r²SCAN with the gap of VASP's r²SCAN, with independent particles predicts that antiperovskite Ca3SnO [Pm-3m] (gap: own, wavelength: 365, period: 100, width: 30, height: 150) has a film's refractive index n at 365 nm of 3.02 and a film's extinction coefficient k at 365 nm of 2.03.
r²SCAN+U, with independent particles predicts that Mn2RhO6 [P42/mnm] (gap: own, wavelength: 365, period: 100, width: 30, height: 150) has a film's refractive index n at 365 nm of 2.85 and a film's extinction coefficient k at 365 nm of 1.35.
r²SCAN, with independent particles predicts that Ni2CoHf2MgSb3 [P3m1, no. 156] (gap: own, wavelength: 365, period: 100, width: 30, height: 150) has a film's refractive index n at 365 nm of 3.65 and a film's extinction coefficient k at 365 nm of 2.47.
r²SCAN with the gap of G₀W₀@r²SCAN, with independent particles predicts that PtZrGe [F-43m, no. 216] (gap: G0W0, wavelength: 365, period: 100, width: 30, height: 150) has a film's refractive index n at 365 nm of 3.87 and a film's extinction coefficient k at 365 nm of 3.47.
r²SCAN with the gap of VASP's r²SCAN, with independent particles gives TaIrGe [F-43m] (gap: own, wavelength: 365, period: 100, width: 30, height: 150) a film's refractive index n at 365 nm of 4.44 and a film's extinction coefficient k at 365 nm of 3.18.
r²SCAN, with independent particles predicts that Ag2Mg5Sb4 [I-4, no. 82] (gap: own, wavelength: 365, period: 100, width: 30, height: 150) has a film's refractive index n at 365 nm of 3.96 and a film's extinction coefficient k at 365 nm of 2.92.
r²SCAN+rVV10 with the gap of G₀W₀@r²SCAN, with independent particles gives CdHgAs4 [C2221, no. 20] (gap: G0W0, wavelength: 365, period: 100, width: 30, height: 150) a film's refractive index n at 365 nm of 3.40 and a film's extinction coefficient k at 365 nm of 2.56.
r²SCAN+rVV10, with independent particles gives Ir2Te5 [P-1, no. 2] (gap: HSE06, wavelength: 365, period: 100, width: 30, height: 150) a film's refractive index n at 365 nm of 3.52 and a film's extinction coefficient k at 365 nm of 2.82.
r²SCAN, with independent particles predicts that Hf3Ti2Si3B [P63/mcm] (gap: HSE06, wavelength: 365, period: 100, width: 30, height: 150) has a film's refractive index n at 365 nm of 2.85 and a film's extinction coefficient k at 365 nm of 2.45.
r²SCAN, with independent particles predicts that Sc2PbTe3Se [Pnma, no. 62] (gap: own, wavelength: 365, period: 100, width: 30, height: 150) has a film's refractive index n at 365 nm of 3.11 and a film's extinction coefficient k at 365 nm of 2.41.
PBEsol, with independent particles gives Re2W3C2N [P-6m2, no. 187] (gap: HSE06, wavelength: 365, period: 100, width: 30, height: 150) a film's refractive index n at 365 nm of 4.14 and a film's extinction coefficient k at 365 nm of 2.72.
r²SCAN, with independent particles predicts that HgGe5Si2SbAs [Imm2, no. 44] (gap: HSE06, wavelength: 365, period: 100, width: 30, height: 100) has a film's refractive index n at 365 nm of 3.97 and a film's extinction coefficient k at 365 nm of 2.31.
PBEsol, with independent particles gives AlRuCoTi [F-43m, no. 216] (gap: HSE06, wavelength: 365, period: 100, width: 30, height: 150) a film's refractive index n at 365 nm of 3.57 and a film's extinction coefficient k at 365 nm of 3.57.
r²SCAN, with independent particles gives Bi12Mg36N11 [P4/mmm, no. 123] (gap: HSE06, wavelength: 365, period: 100, width: 30, height: 150) a film's refractive index n at 365 nm of 3.72 and a film's extinction coefficient k at 365 nm of 2.47.
PBEsol with the gap of HSE06, with independent particles gives Hf2Pt2InSb [P-4m2] (gap: HSE06, wavelength: 365, period: 100, width: 30, height: 150) a film's refractive index n at 365 nm of 3.72 and a film's extinction coefficient k at 365 nm of 3.04.
r²SCAN with the gap of VASP's r²SCAN, with independent particles gives Ca4Bi2O [I4/mmm] (gap: own, wavelength: 365, period: 100, width: 30, height: 150) a film's refractive index n at 365 nm of 3.10 and a film's extinction coefficient k at 365 nm of 2.04.